Simulation summary

Within r2SCAN, diffusion of the Ge interstitial or interstitialcy along the Σ5 (210)[001] symmetric tilt grain boundary in diamond-cubic Si (charge 0) (remark: not checked against measurements) is found to have a segregation energy from the same defect in bulk Si (negative if bound) of -1.48 eV.